DFT-HSE06 predicts that monoclinic Nb2Co2O7 (#12) has a maximum absolute local magnetic moment on Co (atomic-sphere integration) of 2.60 μ_B. DFT-HSE06 predicts that monoclinic AlAgCl5 (#15) has a maximum absolute local magnetic moment on Ag (atomic-sphere integration) of 0.38 μ_B.